Calculated properties

| Formula | Symmetry | Functional | Remark | Result |
|---|---|---|---|---|
| orthorhombic HfSnO4 | Cmmm | DFT (r2SCAN) | - | crystallographic density Dx 8.09 g/cm3; decomposition energy (negative if stable) 26 meV/atom; atomization energy per atom 6.31 eV/atom |
| face-centered cubic Ag(100)/tetragonal MgSiAs2(110) interface, lattice match 3 | - | r2SCAN+rVV10 | this method failed a lab check: work of separation | work of separation 1.20 J m⁻² |
| rock-salt CdO(100)/cubic SrTiO3(110) interface, lattice match 2 | - | r2SCAN+rVV10 | - | work of separation 1.06 J m⁻²; minimum interfacial distance 1.85 Å; interfacial dipole shift -1.10 eV |
| PtTeS/PdS2 vdW heterojunction | - | r2SCAN+rVV10 | - | interface binding energy 16.9 meV Å⁻²; interlayer distance 3.07 Å; dipole-induced potential step at the interface 0.309 eV |
| marcasite-type OsSb2(010)/rhombohedral CaPdF6(01-12) interface | - | r2SCAN+rVV10 | - | work of separation 1.70 J m⁻²; minimum interfacial distance 1.98 Å; interfacial dipole shift -1.30 eV |
| fcc Cu(111)/orthorhombic Ag3PS4(100) | - | r2SCAN+rVV10 with HSE06 band edges | this method failed a lab check: a barrier's change between two metals on one substrate | n-type Schottky barrier height 0.693 eV; p-type Schottky barrier height 1.60 eV |
| Pt(111) on TeO2(100) (paratellurite structure) | - | r2SCAN+rVV10 | - | interfacial distance 1.95 Å |
| Sc3Ca on amorphous HfO2 | - | DFT (r2SCAN) | a learned potential made the glass | Φm,vac (separated metal slab) 2.98 eV; work per unit area to separate the interface without relaxation 3.82 J m⁻² |
| tetragonal ScVO4(110)/wurtz-stannite Cu2CdSiS4(110) interface | - | r2SCAN+rVV10 | - | work of separation 0.453 J m⁻²; minimum interfacial distance 2.12 Å; interfacial dipole shift 0.0871 eV |
| cubic AlP(100)/monoclinic PaOBr3(10-1) interface | - | r2SCAN+rVV10 | - | work of separation 0.526 J m⁻²; minimum interfacial distance 2.51 Å; interfacial dipole shift 0.0915 eV |
| D88 Ti5Si3(0001)/cubic HfO2(111) interface | - | r2SCAN+rVV10 | this method failed a lab check: work of separation | work of separation 1.74 J m⁻² |
| bcc Nb(110)/cubic LaSe(100) interface | - | r2SCAN+rVV10 | - | work of separation 1.89 J m⁻²; minimum interfacial distance 2.71 Å; ΔΦ (film relative to the substrate) 2.36 eV |
| P6/mmm NbAu2(10-10) on Fm-3m Cu(111), fit 2 | - | r2SCAN+rVV10 | - | work of separation 3.65 J m⁻²; minimum interfacial distance 2.48 Å; ΔΦ (film relative to the substrate) -0.728 eV |
| Fm-3m GeTe(110) on R-3m CaCN2(01-12) | - | r2SCAN+rVV10 | - | work of separation 0.364 J m⁻²; minimum interfacial distance 2.14 Å; interfacial dipole shift 0.806 eV |
| bcc Na(110)/cementite-type Cr3C(010) interface, lattice match 3 | - | r2SCAN+rVV10 | - | work of separation 1.60 J m⁻²; minimum interfacial distance 2.89 Å; ΔΦ (film relative to the substrate) -1.82 eV |
| hexagonal Ti2AlC(0001)/hexagonal AuSn(0001) interface | - | r2SCAN+rVV10 | - | work of separation 3.52 J m⁻²; minimum interfacial distance 2.67 Å; ΔΦ (film relative to the substrate) 0.0345 eV |
| orthorhombic BaTiO3(010)/tetragonal CuAlS2(101) heterojunction | - | r2SCAN+rVV10 with HSE06 band edges | - | valence band offset (film relative to the substrate) -2.71 eV; conduction band offset (film relative to the substrate) -2.33 eV |
| fcc Pt(111)/hexagonal Tm(0001) interface | - | r2SCAN+rVV10 | - | work of separation 5.48 J m⁻²; minimum interfacial distance 2.59 Å; ΔΦ (film relative to the substrate) 2.32 eV |
| Immm LiC(011) on I4/mmm Rb2HgO2(001) | - | r2SCAN+rVV10 with HSE06 band edges | - | valence band offset (film relative to the substrate) -0.418 eV; conduction band offset (film relative to the substrate) 0.832 eV |
| orthorhombic Hf3AlN(021)/tetragonal BaCu2O2(101) interface | - | r2SCAN+rVV10 | this method failed a lab check: work of separation | work of separation 1.97 J m⁻² |
| interface of AlAs0.25Sb0.75 with Al0.875Ga0.125Sb, (001) orientation, at the in-plane lattice constant of GaSb | - | HSE06 + SOC | - | conduction band offset (second layer relative to the first layer) 0.180 eV; valence band offset (first layer relative to the second layer) -0.167 eV; theoretical bandgap of the first layer 1.38 eV; theoretical bandgap of the second layer 1.39 eV |
| 1L Bi2Te3 in contact with ZrSiTe | - | r2SCAN+rVV10 | - | energy per unit area to separate the interface into unrelaxed slabs 0.301 J m⁻²; interlayer distance 3.35 Å; WF of the contact 4.89 eV; VL shift on addition of the two-dimensional layer 0.00540 eV |
| cubic CdF2(111)/hexagonal WSe2(0001) heterojunction | - | r2SCAN+rVV10 with HSE06 band edges | - | valence band offset (film relative to the substrate) -4.16 eV; conduction band offset (film relative to the substrate) -0.352 eV |
| Pm-3m CuAu3(100) on P-4m2 CdZnTe2(001) [zincblende (100)] | - | r2SCAN+rVV10 | this method failed a lab check: work of separation | work of separation 1.10 J m⁻² |
| interface of Ge with Si0.6875Ge0.1875Sn0.125, (001) orientation, at the in-plane lattice constant of Si0.21875Ge0.78125 | - | HSE06 + SOC | - | conduction band offset (second layer relative to the first layer) -0.291 eV; valence band offset (first layer relative to the second layer) 0.394 eV; theoretical bandgap of the first layer 0.708 eV; theoretical bandgap of the second layer 0.812 eV |
| Ni3Si | Pm-3m | DFT (r2SCAN) | - | magnetization M 0.0 Bohr magnetons per atom |
| cubic Ge(110)/γ-AgI(110) interface | - | r2SCAN+rVV10 | - | work of separation 0.765 J m⁻²; minimum interfacial distance 2.54 Å; interfacial dipole shift -0.267 eV |
| cubic CoAl2O4(110)/tetragonal SnO2(100) interface | - | r2SCAN+rVV10 | - | work of separation 2.16 J m⁻²; minimum interfacial distance 1.77 Å; interfacial dipole shift -0.252 eV |
| β-In0.25Ga1.75O3/β-Ga2O3 on β-In0.25Ga1.75O3(−201) | - | a dielectric-dependent hybrid + SOC | - | conduction band offset (second layer relative to the first layer) -0.0110 eV; theoretical bandgap of the first layer 4.76 eV; theoretical bandgap of the second layer 4.80 eV |
| CsCl-type ThTe(100)/hexagonal Sc5Ge3(10-10) interface | - | r2SCAN+rVV10 | - | work of separation 2.61 J m⁻²; minimum interfacial distance 2.86 Å; ΔΦ (film relative to the substrate) -0.624 eV |
| mullite-type Bi2Al4O9(010)/cubic GaP(110) interface | - | r2SCAN+rVV10 | - | work of separation 0.500 J m⁻²; minimum interfacial distance 1.91 Å; interfacial dipole shift -1.32 eV |
| (20-21) hexagonal CaIn2P2 surface | P63/mmc | r2SCAN+rVV10 | may be polar | surface formation energy 1.0 J m⁻² |